Computed values

amorphous silicon nitride with 20 at.% incorporated H (SiN:H, simulated as Si44N62H26), one Kr atom, at the bottleneck of one cell, in a ring of 6 Si and 6 N atoms, centered 0.92 Å from the nearest atom of the unperturbed glass, shortest contact Kr–H 2.26 Å by transition-state theory on r2SCAN+rVV10 (remark: not checked against measurements; the glass is a bond-switching model; uncertain by an order of magnitude or more; a real film may be far more permeable) => log10 of the permeability in mol/(m s Pa) (that cell's, dilute gas, 25 °C) -102.1, log10 of the permeability in mol/(m s Pa) (that cell's, dilute gas, 200 °C) -69.7, log10 of the permeability in mol/(m s Pa) (that cell's, dilute gas, 400 °C) -53.3
amorphous MoO3, OH coverage 4.1 nm⁻² (native MoOx model), acetic acid adsorbed, 1.46 nm² periodic slab model by rev-vdW-DF2//r2SCAN+rVV10 (remark: not checked against measurements; one patch of a glass that a learned potential made) => molecular adsorption energy (negative if bound) -1.04 eV
4H-SiC (P63mc), interstitial Rh, net spin 2 μB at charge +1 and 1 μB at charge 0, in a metastable form at charge 0 by HSE06 (remark: the spin is unsure; such energies were too low in their lab check) => vertical emission energy if radiative (electron capture at charge +1) 0.49 eV, vertical photoionization energy (electron release from charge 0) 2.57 eV, vertical emission energy if radiative (hole capture at charge 0) 0.57 eV, vertical photoionization energy (hole release from charge +1) 2.65 eV
silver (Fm-3m), free-standing 1.74 nm thick (110) film, number of atomic layers: 12, T: 300 K, transport axis: [001] by PBEsol on rescaled r2SCAN geometries (remark: not checked against measurements) => ballistic conductance per width (Fermi level shifted by -0.2 eV) 16.9 G₀/nm, ballistic conductance per width (Fermi level shifted by -0.1 eV) 17.1 G₀/nm, ballistic conductance per width (Fermi level shifted by +0.1 eV) 17.3 G₀/nm, ballistic conductance per width (Fermi level shifted by +0.2 eV) 17.2 G₀/nm
germanium (Fd-3m), pulled along [100] under a steady isostatic pressure of 4 GPa, otherwise free to deform, stress and strain zeroed after pressurization by r2SCAN => strain enthalpy (at 1% tensile strain) 0.8 meV/atom, strain enthalpy (at 2.5% tensile strain) 4.8 meV/atom, strain enthalpy (at 5% tensile strain) 19.0 meV/atom, strain enthalpy (at 7.5% tensile strain) 42.8 meV/atom, strain enthalpy (at 10% tensile strain) 75.4 meV/atom, strain enthalpy (at 12.5% tensile strain) 116.1 meV/atom
β-Si3N4 (0001) facet functionalized with NH2 at 6.0/nm² and NH at 6.0/nm², Ta atom (in C8H24N4Ta; bonded to 4 N, and to N of the surface) of the adsorbed product of the step N-H* + Ta(NMe2)5 → N-Ta(NMe2)4* + HNMe2, adsorption density 0.67 nm⁻² by PBEsol ΔSCF on r2SCAN+rVV10 geometries (remark: its lab check passed, but had no case like this; its calibration, in a metal, may not carry over; the product may have lower forms; less sure for a transition metal in a compound) => core-level Ta 4f7/2 binding energy (from the vacuum level of the adsorbate-free surface, calibrated to one measured line) 28.06 eV
gaseous AsF3, name: arsenic trifluoride by ωB97M-V//ωB97X-D3(BJ) => As 4p share of the extra electron's orbital in the relaxed anion 79 %, F 2p share of the extra electron's orbital in the relaxed anion 18 %, root-mean-square radius of the extra electron's orbital in the relaxed anion 1.6 Å
amorphous SiO2 film surface with an areal OH density of 4.1/nm², Hf(NO3)4 adsorbed on a full inhibitor layer of acetic acid (bound by AcOH + OH* → C2H3O2* + H2O; 3.4 per nm²), less one molecule per cell,, 1.45 nm² periodic slab model by transition-state theory on HSE06-D3(BJ)//r2SCAN+rVV10 (remark: not checked against measurements; one patch of a glass that a learned potential made; the slab has a lower form; with estimated vibrations) => Arrhenius activation energy of molecular desorption (250 °C) 1.22 eV, log10 of the rate constant of molecular desorption in s⁻¹ (150 °C) 5.3, log10 of the rate constant of molecular desorption in s⁻¹ (250 °C) 8.1, log10 of the rate constant of molecular desorption in s⁻¹ (350 °C) 10.0
Hf0.75Zr0.25O2, orthorhombic Pbca, antipolar, V_O site fraction 1.56%, uncompensated, fully relaxed, single Hf24Zr8O63 SQS by PBEsol (remark: not checked against measurements) => energy relative to the polar Pca21 phase -16.1 meV per formula unit
(2×1) Si(100) with one hydrogen atom chemisorbed on each atom of the surface dimers, etch step (*Si)2(*SiH)SiH + HCl(g) → (*Si)2SiHCl + *SiH2 (HCl breaking the Si-Si dimer bond; doped with As; As in place of a subsurface Si, two bonds from the site), lateral cell size: 1.18 nm² by r2SCAN+rVV10 (remark: its k-points omit Γ, so the gap may be too wide) => calculated gap of the thin slab with its surface states (at the transition state) 0.79 eV
amorphous 1:1:4 indium-gallium-zinc oxide, Zn atom (neighbours O at 1.88, 1.98, 2.00 and 2.01 Å; nearest metal Ga at 2.92 Å; 2.54 Å from the defect) at an O vacancy holding two H (charge +1; as two H on metals; the missing O was bonded to 1 In and 3 Zn; nearest metals Zn at 1.8 Å, Zn at 1.9 Å, Zn at 2.1 Å, In at 2.6 Å and Ga at 3.2 Å) by LAK on r2SCAN geometries (remark: a learned potential made the glass; the isotropic part lacks core polarization; this form is never the stable one in HSE06) => isotropic ⁶⁷Zn hyperfine coupling -6.8 MHz, principal ⁶⁷Zn hyperfine value (smallest in size) -6.4 MHz, principal ⁶⁷Zn hyperfine value (middle in size) -6.8 MHz, principal ⁶⁷Zn hyperfine value (largest in size) -7.2 MHz
Ta(NMe2)5 adsorbed on fluorinated monoclinic ZrO2(-111), with 18.0 F per nm², undissociated, 0.75 molecules/nm² by r2SCAN+rVV10 (remark: the surface is metastable, as it has a lower form; a bond of the surface opens) => deformation energy of the surface 5.21 eV, deformation energy of the adsorbate 2.16 eV, interaction energy of the deformed adsorbate and surface -9.06 eV, nonlocal dispersion term of the adsorption energy -0.66 eV
C dangling bond (backed by three Si) with added OH near the interface of SiO2 on the polar faces of 4H-SiC, in the 4H-SiC, 0.9 Å away from interface 2 with SiO2, C face (000-1) by HSE06 (remark: one site in one model; a lower structure may be missing; this method missed its lab check) => transition level above valence band of 4H-SiC (+1/0) 0.00 eV
bare Co(0001) surface, ordered monolayer of the alcohol C8H18O (R-OH → RO* + ½ H2, R = octyl), molecular coverage 3.81 nm⁻², 1 per periodic cell by optB88-vdW on rev-vdW-DF2 geometries (remark: not checked against measurements) => reaction energy per molecule (from the uncoated surface and the gas, negative if favourable) -1.73 eV
gaseous RuEt(CO)2, name: dicarbonyl(ethyl)ruthenium by ωB97X-D3(BJ) => Hirshfeld charge on the Ru atom 0.31 e, Hirshfeld charge on the ethyl ligand -0.11 e, least positive Hirshfeld charge on one carbonyl ligand -0.12 e, most positive Hirshfeld charge on one carbonyl ligand -0.09 e, Hirshfeld spin population on the Ru atom 0.98, Hirshfeld spin population on the ethyl ligand 0.02
polar Pca2₁ HfO2 containing Y on 6.25% of cation sites together with compensating O-site vacancies on 1.56% of O sites, (111) film, ε_xx = ε_yy = +2%, single SQS cell (Hf30Y2O63) by PBEsol (remark: not checked against measurements) => lattice constant a 5.282 Å, lattice constant b 5.076 Å, lattice constant c 5.104 Å
polar orthorhombic (Pca21) Hf0.5Zr0.5O2 with Ce on 25% of the cation sites, stress-free, one quasi-random Hf12Zr12Ce8O64 cell, single domain, axis 1 the long one and 3 along the polarization as counted from fluorite by HSE06 (remark: not checked against measurements; the polar phase is strongly distorted; functionals disagree widely) => piezoelectric constant e33 -0.96 C/m²
oxygen interstitial defect in a-Ga-Zn-O, Ga/Zn = 1/5, site with a peroxo group for q = 0, binding Ga (1.94 Å) and two Zn (2.05, 2.23 Å) through one O, and two Zn (1.97, 2.14 Å) through the other by HSE06 (remark: a learned potential made the glass; not checked against measurements, and a related check on crystals missed; a single hole may be bound too weakly; one site in one model; a lower form of another sort isn't counted) => transition level below conduction band (0/-1) 0.78 eV, transition level below conduction band (-1/-2) 1.47 eV, transition level above valence band (0/-1) 1.74 eV, transition level above valence band (-1/-2) 1.05 eV
gas-phase dissociative ionization e⁻ + InMe2(PH3) → InMe2 + PH3⁺ + 2 e⁻ by ωB97M-V//ωB97X-D3(BJ) (remark: not checked against measurements) => thermochemical threshold energy at 0 K 10.05 eV
polar Pca2₁ ZrO2 containing Fe on 12.5% of cation sites together with compensating O-site vacancies on 3.12% of O sites, fully relaxed, one Zr28Fe4O62 SQS, uniform shift-across (SA) switching path through Pbcm, O passing through the cation planes by PBEsol (remark: not checked against measurements; includes an atom's hop to another site; an electronic state is unsure) => switching barrier 117.6 meV per formula unit, energy of the reversed state relative to the start, with the dopants left in place 19.0 meV per formula unit, spontaneous polarization (half the charge switched along c) 72.4 μC/cm²
H-terminated Si0.5Ge0.5(100)-(2×1) surface with one H per dimer atom, etch step H2O2(g) → H2O (near the surface, with no covalent bond to it) + O (on the site's own Si and its neighbour Ge), with the surface's Si-Ge (the named bond) parted (the first reaction of H2O2 near the Si-Ge dimer bond of (*Ge)(*GeH)(*Si)SiH), initial bond lengths at one Si site: Si–H 1.49 Å, Si–Si 2.36 Å, Si–Ge 2.40 and 2.45 Å, cell area 1.22 nm² by r2SCAN+rVV10 (remark: this method missed its lab check on barriers; another bond may react more easily; one random arrangement of the alloy) => activation barrier (from the adsorbed state) 0.72 eV, transition-state energy (relative to the separated reactants) 0.46 eV, reverse barrier 5.24 eV, overall barrier (largest rise from any state to a later one) 0.72 eV
the extrinsic stacking fault on (1 1 1) with displacement vector 1/6[1 1 -2] on each of two planes in fcc Cu by PBEsol (remark: not checked against measurements) => stacking fault energy 0.050 J/m²
amorphous Al2O3 film surface with an areal OH density of 7.2/nm², (cyclopentadienyl)trimethoxohafnium adsorbed, 1.11 nm² periodic slab model by HSE06-D3(BJ)//r2SCAN+rVV10 (remark: not checked against measurements; one patch of a glass that a learned potential made; the slab has a lower form) => molecular adsorption energy (negative if bound) -1.97 eV
clean TiN(100) surface, Ga atom (bonded to 3 C, and to N of the surface) of intact adsorbed GaMe3, adsorption density 0.86 nm⁻² by PBEsol ΔSCF on r2SCAN+rVV10 geometries (remark: its lab check passed, but had no case like this; its calibration, in a metal, may not carry over; the hole is probably overscreened in this small cell) => core-level Ga 2p3/2 binding energy (from the Fermi level, calibrated to one measured line) 1117.22 eV
amorphous 1:4:1 indium-gallium-zinc oxide, O atom (bonded to 3 Ga; 3.14 Å from the defect) at an O vacancy holding one H (charge +1; as H on metal; the missing O was bonded to 1 In and 2 Ga; nearest metals Ga at 1.9 Å, In at 2.5 Å, Ga at 2.9 Å, Ga at 2.9 Å and Ga at 3.3 Å) by HSE06 on r2SCAN geometries (remark: such values missed their lab check; a learned potential made the glass) => quadrupole coupling C_Q of ¹⁷O 5.13 MHz
self-trapped holes (a peroxide at charge +2) in amorphous In-Ga oxide (In:Ga = 1:2), on atoms within a few Å of an O site at the top of the valence band, originally bonded to Ga at 1.87 Å, In at 2.02 Å, In at 2.05 Å by HISS (remark: a learned potential made the glass; not checked against measurements, and a related check on crystals missed; one site in one model) => transition level below conduction band (+2/0) 1.95 eV, transition level above valence band (+2/0) 1.77 eV
reaction Ru(MeCp)2* + O* → Ru(MeCp)* + cyclo[C(CH3)(O)CHCHCHCH]* on Ru(0001) by harmonic transition-state theory on RPBE//rev-vdW-DF2 (remark: only an estimate, as no saddle converged) => log10 of the forward rate constant in s⁻¹ (200 °C, per site at unit coverages) 6.9, log10 of the forward rate constant in s⁻¹ (300 °C, per site at unit coverages) 8.0, log10 of the forward rate constant in s⁻¹ (400 °C, per site at unit coverages) 8.7, log10 of the backward rate constant in s⁻¹ (300 °C, per site at unit coverages) 4.3
aqueous Si–Cl bond breaking by H2O with HF as promoter in SiH2(SiH3)–Cl (cluster model for Si following halogen-based etching), 3 additional explicit water molecules, 1 M etchant, direct pathway without an adduct, not the lowest path found by LC-ωPBE-D3(BJ)/SMD//B3LYP-D4 (remark: this method missed its lab check) => Gibbs energy barrier at 25 °C (largest rise from the reactants or any minimum reached first) 47.4 kJ/mol
rhodium aluminide (Pm-3m), free-standing 0.63 nm thick (110) film, slab of 3 atomic layers, ordered H adlayer (8 atoms/nm²) on the top surface by r2SCAN => relaxed interlayer spacing (layers 1 and 2 from the top) 2.112 Å, relaxed interlayer spacing (layers 2 and 3 from the top) 2.091 Å
gallium zinc oxide (amorphous, 2 Ga per 1 Zn), Zn atom (bonded to 4 O; 2.76 Å from the defect) at an O vacancy (charge 0; the missing O was bonded to 1 Ga and 2 Zn; nearest metals Zn at 1.3 Å, Ga at 1.8 Å, Zn at 2.8 Å, Ga at 3.0 Å and Zn at 3.1 Å) by r2SCAN (remark: not checked against measurements; a learned potential made the glass; includes a lasting rearrangement of the glass; with the core hole its sign may differ) => initial-state Zn 1s binding-energy shift (relative to its element's mean in the defect-free film) 0.37 eV, initial-state Zn 1s binding-energy shift (relative to the same atom without the defect) 0.44 eV
Ni2Si growth by thermal ALD from successive pulses of NiCl2, SiCl4 and H2 on a δ-Ni2Si(100) substrate with Ni termination (cell axes b < a < c), doses: 10 Pa for 2 s then 100 Pa for 10 s then 100 Pa for 10 s, with 5 s purges by a mean-field microkinetic model on rev-vdW-DF2 (worse than guessing on published processes) (remark: this model missed its lab check; growth from the precursor alone may be false; by-products leave only because the model's crowding weakens their binding; self-limited growth, off the film's composition; growth may be false, as a reactant would probably just condense) => net Ni growth per cycle (100 °C) 0.72 atoms/nm², net Si growth per cycle (100 °C) 0.12 atoms/nm²
amorphous 5:1:3 indium-gallium-zinc oxide, O atom (of a hydroxyl; neighbours Zn at 2.02 Å (which has 4 O), In at 2.30 Å (5 O), In at 2.55 Å (6 O); H at 0.975 Å; 0.97 Å from the defect) at interstitial H (charge -1; as a hydroxyl; nearest metals Zn at 2.6 Å, In at 2.6 Å, Zn at 3.0 Å, In at 3.0 Å and In at 3.2 Å) by HSE06 ΔSCF on r2SCAN geometries (remark: a learned potential made the glass; it may ionize in a larger cell; metals trap two of the electrons, and in HSE06 such forms are almost never as stable as charge +1; includes a lasting rearrangement of the glass; without the cell's charged background, about 0.2 eV higher per unit of positive charge) => core-level O 1s binding-energy shift (relative to its element's mean in the defect-free film) 0.59 eV